{"formula": "the second intermediate in the aqueous cleavage of the B-O bond of B(OH)2-OSi(OH)3 (a cluster model of borosilicate glass) by HF", "case": "4 further explicit waters, etchant at 1 mol/L, associative path; at this point: adduct", "xc": "B3LYP-D4/C-PCM", "B-O distance (bond to the leaving group) [Å]": 1.606, "B-F distance (new bond) [Å]": 1.413, "angle between the new bond and the bond to the leaving group [degrees]": 103}
{"formula": "first intermediate in the aqueous cleavage of the B-O bond of BF2-OSi(OH)3 (a cluster model of borosilicate glass) by HF2⁻ with NH4⁺", "case": "3 further explicit waters, etchant at 1 mol/L, its parts already together, associative path; at this point: adduct", "xc": "B3LYP-D4/C-PCM", "B-O distance (bond to the leaving group) [Å]": 1.444}
{"formula": "aqueous [BF3-OSiH3]⁻", "case": "starting structure, before any attack on the bond at the dash", "xc": "B3LYP-D4/C-PCM", "B-O distance (bond to the leaving group) [Å]": 1.440}